First-principles data

When the F_O–Sc_Zr pair in m-zirconium oxide (charge +1, spin 1/2, on the O site with 3 Zr at a mean 2.09 Å, about C1 symmetry, nucleus: Zr with 7 O at 2.05 to 2.24 Å, 2.19 Å from the atom with the most spin) is calculated with HSE (remark: the isotropic part is numerically unsure by about 3 MHz; the isotropic part lacks core polarization), the ⁹¹Zr Fermi contact term A_iso is 10.5 MHz.